Computed values

Within r²SCAN, an In atom (bonded to 6 O; 3.93 Å from the defect) at an O vacancy with one H 2.3 Å away (charge -1; as H on metal; the missing O was bonded to 1 In and 3 Zn; the metals nearest to the vacant site are In at 1.5 Å, Zn at 1.7 Å, Zn at 1.9 Å, Zn at 2.4 Å and Zn at 3.4 Å) in amorphous In-Zn mixed oxide with a molar In-to-Zn ratio of 1:1 (remark: such values missed their lab check, which had only other elements; a learned potential made the glass; it may ionize in a larger cell; metals trap two of the electrons, and in HSE06 such forms are almost never as stable as charge +1) is found to have a ¹¹⁵In NQCC (C_Q) of 106 MHz and an asymmetry ηQ of the quadrupole coupling tensor of 0.88.
A Ga atom (bonded to 4 O; 3.27 Å from the defect) at an O vacancy (charge 0; the missing O was bonded to 3 Ga; nearest metals Ga at 1.6 Å, Ga at 1.8 Å, Ga at 2.1 Å, Ga at 3.1 Å and Ga at 3.3 Å) in glassy Ga2O3 was studied in HSE06 on r²SCAN geometries (remark: such values missed their lab check; a learned potential made the glass), where its ⁷¹Ga C_Q equals 18.6 MHz.
Cl bound to the W vacancy in WSi2 (space group I4/mmm, #139) (Cl adjacent to 5 Si, relative to the defect-free crystal and gas-phase Cl2, pure W as reservoir for the removed W) was studied in r²SCAN+rVV10 on rescaled r²SCAN geometries (remark: not checked against measurements; vacancy energies converge slowly with the cell's size in this crystal), where its solution energy without ZPE correction equals 5.90 eV and its solution energy including r2SCAN zero-point energy equals 5.93 eV.
the intermediate in the aqueous cleavage of the In-N bond of In(NH2)2(NH3)-NHIn(NH2)2(NH3) (a cluster model of InN) by H2O2 (keeping its O-O bond) (3 further explicit waters, etchant at 1 mol/L, a path on which the metal first binds the new group; at this point: with the bond whole and a new group other than water on the metal) was studied in B3LYP-D4/C-PCM, where its In–N_LG distance (LG: leaving group) equals 2.243 Å.
Within HISS, a vacant N site close to the coherent, pseudomorphic Al0.5Ga0.5N/GaN(0001) interface (4.2 Å deep in GaN from interface 1, the Ga-polar (0001) face of GaN in contact with Al0.5Ga0.5N, 4-fold Ga coordinated) (remark: one site in one model; shallow levels aren't counted) is found to have an energetically favoured charge state with EF at the top of the GaN valence band of 3 e and a stable defect charge state at EF = EC of GaN of -1 e.
The (Ti_Zr + C_O) complex in monoclinic ZrO2 (charge -1, spin 1/2, on the O site with 4 Zr at a mean 2.21 Å, about C1 symmetry, nucleus: O with 1 Ti at 2.02 Å and 2 Zr at 2.06 to 2.13 Å, 2.74 Å from the atom with the most spin) was studied in HSE06 (remark: this charge is never the stable one), where its principal component of A(¹⁷O) with the smallest absolute value equals -4.41 MHz, its ¹⁷O principal hyperfine coupling constant (middle by magnitude) equals -4.87 MHz, its ¹⁷O A-tensor eigenvalue of largest magnitude equals -11.6 MHz and its core spin-polarisation contribution to A_iso(¹⁷O) equals 1.62 MHz.
Within r²SCAN, P substituting for Ni at the coincidence interface of Pnma NiSi(010) with Ta-terminated WC-type TaN(0001) (1 solute per 1.42 nm², 5:19 surface unit cell match, twist angle 7.4°, TaN strain 3.5% and -3%) (remark: not checked against measurements; an idealized interface, with no sites tried inside the TaN; the host has moments that may be an artifact; the conductor would break within itself first) is found to have a free-surface segregation energy (substitutional, bulk NiSi reference, solute on the NiSi fracture face, negative = binding) of -4.20 eV.
Within r²SCAN ΔSCF on r²SCAN+rVV10 geometries, a surface O atom (bonded to 2 Hf, and to B of the adsorbate; 0.2 Å below the adsorbate-free surface's top heavy atom) beside intact adsorbed BCl3 on aminated monoclinic HfO2(001) with 3.8 × 10¹⁴ cm⁻² bridging NH2 and 3.8 × 10¹⁴ cm⁻² bridging OH (coverage = 0.95/nm2) (remark: its lab check passed, but had no case like this; the surface is metastable, as it has a lower form) is found to have an O 1s BE (vs. E_vac of the adsorbate-free surface, one-point calibration to experiment) of 535.74 eV, an O 1s relative binding energy (substrate line set to zero) of 1.03 eV, an O 1s BE shift from the substrate line (initial-state part only) of 0.45 eV and an O 1s core-level shift from the substrate line (final-state part only) of 0.58 eV.
Within r²SCAN, Ti (space group P63/mmc) (remark: not checked against measurements) is found to have a bulk ballistic G/A along [1-100] (T = 300 K) of 0.595 ×10¹⁵ S/m².
Within ωB97X-D3(BJ), the saddle point for the gas-phase Mo(CH3)3F3 + Al(CH3)3 → Mo(CH3)4F2 + Al(CH3)2F ligand-exchange reaction (step 2 of the 2-step path with 2S+1 = 1) is found to have a scissile Mo–F bond distance of 2.45 Å, a Mayer bond order for the molybdenum–fluorine bond that undergoes cleavage in the reaction of 0.21, a scissile Al–C bond distance of 2.73 Å, a Mayer bond order for the aluminum–carbon bond that undergoes cleavage in the reaction of 0.13, a r(Mo–C) for the bond made in the reaction of 2.19 Å and a Mayer bond order (MBO) of the Mo–C bond created during the reaction of 1.05.
the aqueous cleavage of the Si-N bond of Si(NH2)3-NH2 (a cluster model of silicon nitride) by acid hydrolysis with H3O⁺ (no further explicit waters, etchant at 1 mol/L, an alternative to the lowest path found, associative path) was studied in PBE0-D3(BJ)/SMD//B3LYP-D4 (remark: this method missed its lab check; with so few waters the barrier may be far off; ωB97M-V's Si-N barriers are far below those from measured etch rates), where its ΔG‡ at 25 °C (maximum rise in G from the reactants or any prior minimum) equals 59.9 kJ/mol.
The band of the skeletal bend at CH bonded to two C and Hf (mixed with the bend of CH bonded to two C and Hf; skeletal bend at Hf bonded to six C and two O; the highest in wavenumber of 3 such; one mode per cell) at the reacting site after the step O-H* + Hf(MeCp)2Me(OMe) → O-Hf(MeCp)Me(OMe)* + MeCpH on α-cristobalite SiO2(101) with 4.9 single silanols per nm² (1.6 nm² cell) was studied in GGA-PBEsol (remark: not checked against measurements; the product may have lower forms), where its out-of-plane IR intensity per cell equals 3.3 km/mol.
Cleavage through a sheet of Zr on Co sites in the (111) plane of CoSi2 (space group Fm-3m) (fluorite-type structure, 2.05 Zr per nm² or 1 per 4 primitive cells of the plane, neutral cell, cut between atomic planes 1.53 Å apart, with Si outermost on both sides, with Zr in the crystal before cleaving) was studied in r²SCAN, where its partial charge on zirconium from Bader analysis equals 1.27 e, its nearest Zr–Si separation equals 2.575 Å and its expansion perpendicular to the sheet equals 0.20 Å.
Within LC-ωPBE, an N dangling bond (backed by three Ga) near the interface of HfO2 on GaN(0001) (1.2 Å into the GaN from interface 2, the N face, (000-1), of GaN against HfO2, total charge 0, reaction: N• + H2 → N-H + H) (remark: one path at one site in one model; the released atom ends up bonded, not free; not checked against measurements) is found to have a barrier for the forward reaction of 0.34 eV.
As substituting for the Si of a Si dangling bond back-bonded to two N and one O, near the Si4O5N2/Si(001) interface (d_int = 1.9 Å (in a-Si4O5N2, from interface #1)) was studied in HISS (remark: one site in one model; not checked against measurements), where its passivation reaction energy (negative if exothermic) exchanging atoms with grey As and Si (Fermi level at mid-gap of Si) equals 2.04 eV.
Within r²SCAN molecular dynamics, the recoil ejection of O from the surface of surface-fluorinated bixbyite In2O3(111), 3.4 bridging F nm⁻² (cell 1.78 nm², 0 K, O lying 0.63 Å below the highest atom (3 O-In bonds to the surface) recoiling with 7.707 eV at 25° from the outward normal, azimuth random and open, single trajectory) is found to have a net upward shift of the oxygen atom 6.69 fs into the trajectory of 0.57 Å, a net upward shift of the oxygen atom 13.16 fs into the trajectory of 1.06 Å, a net upward shift of the oxygen atom 21.05 fs into the trajectory of 1.53 Å, a net upward shift of the oxygen atom 32.16 fs into the trajectory of 2.03 Å, a net upward shift of the oxygen atom 47.5 fs into the trajectory of 2.54 Å and a net upward shift of the oxygen atom 67.94 fs into the trajectory of 3.02 Å.
the reaction CHNC(CH3)NCH* → CHNC(CH3)NC* + H* on Al/Ru-terminated RuAl(110) was studied in rev-vdW-DF2 (remark: not checked against measurements), where its reaction energy E_rxn, non-interacting separate adsorbates equals -0.58 eV.
a monolayer of TiOBr2 isostructural with NbOI2 (polar input structure, geometry optimized) was studied in LDA (remark: not checked against measurements), where its lattice constant along the metal–oxygen chains equals 3.693 Å, its halogen-bridged lattice constant equals 7.131 Å, its thickness from atomic positions (z_max − z_min) equals 3.60 Å, its metal dimerization, long minus short metal-metal distance across the halogen bridges equals 0.000 Å, its 2D in-plane polarization Pin equals 162 pC/m and its effective charge from the dipole moment per metal atom divided by its polar displacement equals 10.0 e.
Within PBE0-D3(BJ)//ωB97X-D3(BJ), the gas-phase ligand exchange Ni(acac)2 + Si2H6 → NiH(acac) + CH3C(O)CHC(CH3)OSiH2SiH3 (acac: acetylacetonate) (remark: not checked against measurements; a ground state's spin is unsure) is found to have a ΔrH(298 K) of 140.6 kJ/mol.
SiH(CH3)3 coadsorbed with acac on Mo(110) (acac preadsorbed at 2.3 nm⁻²) (1.75 nm² cell, acac: acetylacetonate) was studied in rev-vdW-DF2 (remark: this method missed its lab check on clean surfaces; the layer has a lower arrangement that the search missed), where its adsorption energy, with more negative values meaning stronger binding equals -0.44 eV.
PH3 adsorbed on Ge(111), with one Cl on each top Ge atom (coverage 0.80 per nm², intact) was studied in r²SCAN+rVV10 (remark: not checked against measurements), where its Ead (negative values indicate attraction to the surface) equals -0.14 eV.
Within RPBE at r²SCAN's lattice, the (N_i + Ga_Al) complex in AlN (charge +1, Cs symmetry, local vibrational mode: the only one, mainly a stretch of N-N) is found to have a harmonic vibrational wavenumber of 1480 cm^-1.
Within HSE06-D3(BJ)//r²SCAN+rVV10, the reaction Ag* + Cl* + pyridine(g) → Ag vacancy + AgCl(py)(g) (py = pyridine) at a top Ag atom (originally bonded to 4 Cl) on AgCl(100) surface (surface area of 1.81 nm² per cell) (remark: not checked against measurements; the whole slab distorted, so it may not be the real surface) is found to have an overall reaction energy, normalized per atom removed of 1.50 eV.
Within r²SCAN, the (Ga_Si + Cl_C) complex in 4H-SiC (space group P63mc, #186) (polytype 4H, total charge Q = +1, local symmetry Cs) is found to have a mean Cl–Si distance (defect Cl to 2 Si neighbours) of 2.226 Å and a net integrated spin magnetization of 1 μB.
The (F_i + Li_Zn) complex in ZnGaInO4 (space group P2/m, #10) (Ga and Zn ordered in rows, charge +1, spin 3/2, about C1 symmetry, nucleus: Ga with 5 O at 1.85 to 2.07 Å, 4.31 Å from the atom with the most spin) was studied in HSE06, where its nuclear quadrupole coupling constant (NQCC) of gallium-69 equals 10.8 MHz, its asymmetry of the EFG tensor equals 0.86, its spin density integrated over the atom's Voronoi cell equals -0.013 electrons, its site-projected net spin of s character (PAW sphere) equals -0.007 electrons, its Np↑ − Np↓ in the atom's PAW sphere equals -0.010 electrons and its atomic d spin population ρd (PAW sphere) equals 0.001 electrons.
Within r²SCAN, an O atom (bonded to 1 In and 2 Ga; 2.91 Å from the defect) at an O vacancy (charge 0; the missing O was bonded to 1 In and 3 Ga; nearest metals Ga at 1.4 Å, In at 2.0 Å, Ga at 2.3 Å, Ga at 2.6 Å and Ga at 3.5 Å) in amorphous In-Ga-Zn-O (In:Ga:Zn = 1:2:1) (remark: not checked against measurements; a learned potential made the glass; with the core hole its sign may differ) is found to have an initial-state O 1s core-level binding energy shift relative to the O average in the defect-free film of 0.21 eV and an initial-state oxygen 1s core-electron binding energy minus that of the same atom without the defect of 0.10 eV.
Within transition-state theory with Eckart tunneling on ωB97M-V//ωB97X-D3(BJ), the reaction of WHCl5 with H2 to form WH2Cl4 and HCl in the gas phase (remark: this method missed its lab check on rates; a lower saddle may exist) is found to have a log10 of the per-collision reaction probability at 100 °C in the high-pressure limit of -15.8, a log10 of the per-collision reaction probability at 200 °C in the high-pressure limit of -13.2, a log10 of the per-collision reaction probability at 300 °C in the high-pressure limit of -11.5 and a log10 of the per-collision reaction probability at 400 °C in the high-pressure limit of -10.3.
An O atom (of a hydroxyl; neighbours Ga at 1.87 Å (which has 4 O), In at 2.17 Å (5 O); H at 0.996 Å; 1.0 Å from the defect) at an O vacancy holding two H (charge +2; as one H on metal and a hydroxyl; the missing O was bonded to 1 Ga and 3 Zn; nearest metals Zn at 1.9 Å, Zn at 2.0 Å, Zn at 2.3 Å, Ga at 3.1 Å and Zn at 3.4 Å) in amorphous In-Ga-Zn-O (In:Ga:Zn = 2:1:3) was studied in r²SCAN (remark: not checked against measurements; a learned potential made the glass; without the cell's charged background, about 0.2 eV higher per unit of positive charge; with the core hole its sign may differ), where its initial-state O 1s core-level binding energy shift relative to the O average in the defect-free film equals 0.97 eV and its initial-state oxygen 1s core-electron binding energy minus that of the same atom without the defect equals 1.02 eV.
Within r²SCAN molecular dynamics, the recoil ejection of AlF from the surface of rearranged form of amorphous Al2O3 with F, then modified (O replaced by 2 F: 1.8 per nm²) (outward normal kick, whole AlF moiety, anchored by 1 Al-O and 3 Al-F bonds, Al 1.46 Å below the highest atom, 1.11 nm² cell, 0 K) (remark: not checked against measurements; a learned potential made the glass) is found to have an est. post-escape outward K.E. of AlF2 (recoil energy 13.15 eV) of 1.23 eV and an est. post-escape outward K.E. of AlF2 (recoil energy 17.84 eV) of 5.70 eV.
Within harmonic transition-state theory on rev-vdW-DF2, CH2NH* → CH2N* + H* on the Al-terminated NiAl(100) surface (remark: this method missed its lab check on barriers) is found to have a log10 of the forward rate constant in s⁻¹ at 200 °C of -3.9, a log10 of the forward rate constant in s⁻¹ at 300 °C of -0.8, a log10 of the forward rate constant in s⁻¹ at 400 °C of 1.3, a log10(k_rev/s⁻¹) at 300 °C, per site at unit coverages of 0.7 and a log10 of the reaction probability per gas-surface collision at 300 °C of 0.0.
Within rev-vdW-DF2//r²SCAN+rVV10, a freestanding MoSe2 monolayer with adsorbed SiH2Cl2 (not dissociated, surface concentration 0.66E14 cm-2) (remark: not checked against measurements) is found to have an Ead (negative values indicate attraction to the surface) of -0.31 eV.
An O atom (bonded to 1 Ga and 2 Zn; 3.44 Å from the defect) at interstitial H (charge -1; as H on metal; nearest metals Ga at 1.6 Å, Zn at 2.9 Å, Zn at 3.1 Å, Ga at 3.2 Å and Zn at 3.4 Å) in amorphous Ga-Zn mixed oxide with a molar Ga-to-Zn ratio of 1:2 was studied in LAK on r²SCAN geometries (remark: such values missed their lab check; a learned potential made the glass; usually not the lowest form at this charge), where its oxygen-17 quadrupolar coupling C_Q equals 4.24 MHz.